[r²SCAN+U+rVV10] Cs3FeI5 in #140: computed minimum direct energy gap = 2.47 eV
[G0W0@HSE06] Co2MnO3 in #44, start: HSE06: HSE06+G0W0 band gap = 2.19 eV, smallest direct QP gap between same-spin bands from one-shot GW on HSE06 = 2.24 eV, splitting between majority- and minority-spin conduction band edges in HSE06-based G0W0 = 0.00 eV, exchange splitting of the valence band maximum from G0W0 on top of HSE06 = 0.78 eV